Compound	System	Functional	Remark	Result
substitutional Sn at a site 2.2 Å below the W(110) surface	-	BEEF-vdW on rescaled rev-vdW-DF2 geometries	the same calculation in rev-vdW-DF2 missed its lab check on pure metals	energy to substitute tin for tungsten, with solid α-tin and solid tungsten as reservoirs 2.05 eV; E_segr from a like site at 4.4 Å depth to this site (negative if exothermic) 0.17 eV
Si-terminated C54 TiSi2(111) slab with F substituted at one Si site 0.6 Å below the surface	lattice parameters a < b < c, F moves off the lattice site on relaxation	r2SCAN+rVV10 on rescaled rev-vdW-DF2 geometries	the same calculation in rev-vdW-DF2 missed its lab check on pure metals; the clean surface is partly reconstructed	energy to replace one silicon atom with fluorine, referred to gaseous HF less half a molecule of H2 and to solid silicon -0.68 eV; E_segr from a like site at 4.4 Å depth to this site (negative if exothermic) -2.52 eV
P in place of one Co atom 4.0 Å below the ferromagnetic Co(0001) surface	-	r2SCAN+rVV10 on rescaled rev-vdW-DF2 geometries	the same calculation in rev-vdW-DF2 missed its lab check on pure metals	substitution energy of P for Co (P referenced to gas-phase PH3 minus 3/2 H2, Co to ferromagnetic bulk Co) -0.60 eV
I in place of one Ru atom 2.1 Å below the Al/Ru-terminated RuAl(110) surface	-	rev-vdW-DF2	this method missed its lab check on pure metals	energy to replace one ruthenium atom with iodine, referred to gaseous HI less half a molecule of H2 and to solid ruthenium 2.87 eV; E_segr from a like site at 4.2 Å depth to this site (negative if exothermic) -0.80 eV
P in place of one Mo atom 5.2 Å below the Mo(111) surface	-	rev-vdW-DF2	this method missed its lab check on pure metals	substitution energy E_sub with PH3 gas minus 3/2 H2 as the P reservoir and solid Mo as the Mo reservoir -0.02 eV
I_Al in γ-TiAl(110) (Al termination, depth 5.5 Å)	Miller indices refer to the four-atom cell	rev-vdW-DF2	this method missed its lab check on pure metals	energy to replace one aluminum atom with iodine, referred to gaseous HI less half a molecule of H2 and to solid aluminum 2.16 eV
single Pt-for-Si substitution in the top atomic layer of the Si-terminated (112) facet of tetragonal-phase WSi2	-	BEEF-vdW on rescaled rev-vdW-DF2 geometries	the same calculation in rev-vdW-DF2 missed its lab check on pure metals; metastable, as the impurity lies lower away from the site	substitution energy of Pt for Si relative to bulk Pt and bulk Si 0.17 eV; E_segr from a like site at 4.4 Å depth to this site (negative if exothermic) -1.83 eV
substitutional Pt at the Si site 2.1 Å below the Ru/Si-terminated CsCl-type RuSi(110) surface	-	BEEF-vdW on rescaled rev-vdW-DF2 geometries	the same calculation in rev-vdW-DF2 missed its lab check on pure metals	substitution energy of Pt for Si relative to bulk Pt and bulk Si 2.32 eV; E_segr from a like site at 4.2 Å depth to this site (negative if exothermic) -0.24 eV
Ag incorporated at one Si lattice site in the surface plane of CoSi(100) with mixed Co–Si termination	-	r2SCAN+rVV10 on rescaled rev-vdW-DF2 geometries	the same calculation in rev-vdW-DF2 missed its lab check on pure metals; the slab may have a lower magnetic state; the clean slab may be magnetic	substitution energy of Ag for Si relative to bulk Ag and bulk Si 2.11 eV
silicon replacing one nickel atom 5.0 Å beneath the NiSi(010) surface terminated by nickel and silicon	shortest axis b, longest axis c	BEEF-vdW on rescaled rev-vdW-DF2 geometries	the same calculation in rev-vdW-DF2 missed its lab check on pure metals	Si-for-Ni substitutional energy E_subst (reference states: pure solid Si, pure ferromagnetic solid Ni) 2.48 eV
ScSi(010) slab with one O atom substituted at the Si site 2.1 Å below its Sc-terminated surface	axes c < a < b, O relaxes off the site	BEEF-vdW on rescaled rev-vdW-DF2 geometries	the same calculation in rev-vdW-DF2 missed its lab check on pure metals	energy to replace one silicon atom with oxygen, using gaseous H2O minus H2 as the source and solid silicon as the sink -0.05 eV; E_segr from a like site at 5.4 Å depth to this site (negative if exothermic) -0.22 eV
Ru_Al in Al3Ta(110) (Al termination, depth 4.0 Å)	-	r2SCAN+rVV10 on rescaled rev-vdW-DF2 geometries	the same calculation in rev-vdW-DF2 missed its lab check on pure metals	substitution energy of Ru for Al relative to bulk Ru and bulk Al 1.34 eV
Si-terminated Mo3Si(110) slab with one Sn atom substituted for Si in its uppermost atomic plane	-	r2SCAN+rVV10 on rescaled rev-vdW-DF2 geometries	the same calculation in rev-vdW-DF2 missed its lab check on pure metals	energy to substitute tin for silicon, with solid α-tin and solid silicon as reservoirs 0.18 eV; E_segr from a like site at 3.2 Å depth to this site (negative if exothermic) -1.56 eV
Ta in place of one Rh atom 3.7 Å below the Rh(100) surface	-	BEEF-vdW on rescaled rev-vdW-DF2 geometries	the same calculation in rev-vdW-DF2 missed its lab check on pure metals	substitution energy of Ta for Rh relative to bulk Ta and bulk Rh -1.88 eV
single P_Ru defect on a site 2.3 Å under the stepped (10-15) surface of Ru	-	r2SCAN+rVV10 on rescaled rev-vdW-DF2 geometries	the same calculation in rev-vdW-DF2 missed its lab check on pure metals	substitution energy E_sub with PH3 gas minus 3/2 H2 as the P reservoir and solid Ru as the Ru reservoir -0.32 eV; E_segr from a like site at 3.9 Å depth to this site (negative if exothermic) -0.68 eV
substitutional Ge at the Ir site 0.3 Å below the Al/Ir-terminated IrAl(110) surface	-	r2SCAN+rVV10 on rescaled rev-vdW-DF2 geometries	the same calculation in rev-vdW-DF2 missed its lab check on pure metals	substitution energy of Ge for Ir relative to bulk Ge and bulk Ir 1.07 eV; E_segr from a like site at 4.4 Å depth to this site (negative if exothermic) -2.58 eV
Al-terminated Al3Ti(110) slab with one I atom substituted for Al in its uppermost atomic plane	I displaced from the lattice site after relaxation	rev-vdW-DF2	this method missed its lab check on pure metals	energy to replace one aluminum atom with iodine, referred to gaseous HI less half a molecule of H2 and to solid aluminum -0.69 eV; E_segr from a like site at 5.4 Å depth to this site (negative if exothermic) -2.34 eV
Mo in place of one Ni atom 2.1 Å below the Al/Ni-terminated NiAl(110) surface	-	RPBE on rescaled rev-vdW-DF2 geometries	the same calculation in rev-vdW-DF2 missed its lab check on pure metals	Mo-for-Ni substitutional energy E_subst (reference states: pure solid Mo, pure ferromagnetic solid Ni) 1.92 eV; E_segr from a like site at 4.2 Å depth to this site (negative if exothermic) 0.29 eV
I in place of one Ir atom 3.8 Å below the Ir(100) surface	-	RPBE on rescaled rev-vdW-DF2 geometries	the same calculation in rev-vdW-DF2 missed its lab check on pure metals; the real surface reconstructs, unlike this one	energy to replace one iridium atom with iodine, referred to gaseous HI less half a molecule of H2 and to solid iridium 5.00 eV
Ta-substituted hexagonal MoSi2(10-11) (one Mo site, 1.2 Å below the Si-terminated surface)	-	r2SCAN+rVV10 on rescaled rev-vdW-DF2 geometries	the same calculation in rev-vdW-DF2 missed its lab check on pure metals	substitution energy of Ta for Mo relative to bulk Ta and bulk Mo 0.16 eV; E_segr from a like site at 4.6 Å depth to this site (negative if exothermic) 0.07 eV
CoSi2(111) slab with one Ge atom substituted at the Co site 3.8 Å below its Si-terminated surface	-	r2SCAN+rVV10 on rescaled rev-vdW-DF2 geometries	the same calculation in rev-vdW-DF2 missed its lab check on pure metals; the thin clean slab is slightly more stable with its upper planes slid	Ge-for-Co substitutional energy E_subst (reference states: pure solid Ge, pure ferromagnetic solid Co) 2.19 eV
carbon substituting for a single nickel atom 0.7 Å beneath the nickel-terminated (100) surface of delta-Ni2Si	axis convention b < a < c, C relaxes away from the substitutional site	RPBE on rescaled rev-vdW-DF2 geometries	the same calculation in rev-vdW-DF2 missed its lab check on pure metals; the clean slab may be magnetic	substitution energy with C referenced to gas-phase CH4 minus 2 H2 and Ni to ferromagnetic bulk Ni 4.00 eV
substitutional Cl at a site 4.6 Å below the Ta(110) surface	Cl displaced from the lattice site after relaxation	BEEF-vdW on rescaled rev-vdW-DF2 geometries	the same calculation in rev-vdW-DF2 missed its lab check on pure metals	energy to replace one tantalum atom with chlorine, referred to gaseous HCl less half a molecule of H2 and to solid tantalum 2.65 eV
TaSi2(10-12) slab with one Ni atom substituted at the Ta site 3.3 Å below its Si-terminated surface	-	RPBE on rescaled rev-vdW-DF2 geometries	the same calculation in rev-vdW-DF2 missed its lab check on pure metals	substitution energy relative to bulk Ta and ferromagnetic bulk Ni 1.64 eV; E_segr from a like site at 4.2 Å depth to this site (negative if exothermic) -0.63 eV
As_Si in NiSi2(111) (Si termination, depth 3.0 Å)	-	RPBE on rescaled rev-vdW-DF2 geometries	the same calculation in rev-vdW-DF2 missed its lab check on pure metals	substitution energy E_sub with AsH3 gas minus 3/2 H2 as the As reservoir and solid Si as the Si reservoir 0.48 eV; E_segr from a like site at 4.6 Å depth to this site (negative if exothermic) 0.02 eV
Cu atom occupying an Zr site in amorphous Zr41Si11N48	unweighted average over sites	DFT-r2SCAN	not checked against measurements; a learned potential made the glass	substitutional formation energy referenced to bulk Cu and bulk Zr 3.55 eV
single Al-for-Cu substitution in the uppermost atomic plane of Cu(111)	-	rev-vdW-DF2	this method missed its lab check on pure metals	substitution energy of Al for Cu relative to bulk Al and bulk Cu -0.81 eV; E_segr from a like site at 4.1 Å depth to this site (negative if exothermic) -0.11 eV
substitutional Ga at a site 1.9 Å below the Pd(100) surface	-	RPBE on rescaled rev-vdW-DF2 geometries	the same calculation in rev-vdW-DF2 missed its lab check on pure metals	substitution energy E_sub with GaH3 gas minus 3/2 H2 as the Ga reservoir and solid Pd as the Pd reservoir -3.29 eV; E_segr from a like site at 3.9 Å depth to this site (negative if exothermic) -0.06 eV
B in place of one Co atom 0.2 Å below the Al/Co-terminated CoAl(110) surface	-	r2SCAN+rVV10 on rescaled rev-vdW-DF2 geometries	the same calculation in rev-vdW-DF2 missed its lab check on pure metals; the slab may have a lower magnetic state	substitution energy of B for Co (B referenced to gas-phase BH3 minus 3/2 H2, Co to ferromagnetic bulk Co) 0.36 eV
ZrSi2(021) slab with one Mo atom substituted at the Zr site 4.3 Å below its Si-terminated surface	axes c < a < b	r2SCAN+rVV10 on rescaled rev-vdW-DF2 geometries	the same calculation in rev-vdW-DF2 missed its lab check on pure metals	substitution energy of Mo for Zr relative to bulk Mo and bulk Zr 1.98 eV; E_segr from a like site at 4.6 Å depth to this site (negative if exothermic) -0.02 eV
Al/Rh-terminated RhAl(110) with one Al atom 4.3 Å below the surface replaced by Ta	-	rev-vdW-DF2	this method missed its lab check on pure metals	substitution energy of Ta for Al relative to bulk Ta and bulk Al 1.50 eV
substitutional F at the Ti site 0.4 Å below the Si/Ti-terminated TiSi(210) surface	axes b < c < a, F relaxes off the site	RPBE on rescaled rev-vdW-DF2 geometries	the same calculation in rev-vdW-DF2 missed its lab check on pure metals	energy to replace one titanium atom with fluorine, referred to gaseous HF less half a molecule of H2 and to solid titanium 1.35 eV; E_segr from a like site at 5.1 Å depth to this site (negative if exothermic) -2.90 eV